First-principles data

We ran PBEsol on SrPbAlNbO6 (F-43m) (remark: doubtful) and found that its mean electron effective mass is 1.02 electron masses.
We ran r²SCAN on Al6PAs5 (C222) (+1.5% (001) biaxial strain, out-of-plane dimension fixed) and found that its mean distance to the nearest neighbour is 2.451 Å, its shortest distance from Al to its first shell of neighbours is 2.415 Å and its longest distance from Al to its first shell of neighbours is 2.482 Å.